Simulation summary

Formula; Symmetry; System; Theory; Remark; Result
Hg2LaTl; Fm-3m; neutral vacancy on the Tl sublattice, simulation box of 32 atoms; LDA; -; density of states within about 0.4 eV of the Fermi level 0.452 states/eV per atom
Sr6Co2C6P5N; Pm; -; r2SCAN+rVV10; -; volume 21.2 Å³/atom
Ge6MoZr2; C222; -; GGA-PBEsol; -; "density of states within about 0.2 eV of the Fermi level 0.278 states/eV per atom; shear modulus (Hill average) 103.5 GPa; Young's modulus (Hill average) 249.0 GPa; Poisson's ratio (Hill average) 0.203; longitudinal speed of sound in a polycrystal 5.917 km/s; transverse speed of sound in a polycrystal 3.612 km/s"
CdHg2STe2; Cm; Li on the Cd site, 1 out of 6; HSE; doubtful: it includes the strain energy of another functional's geometry; substitution energy 0.09 eV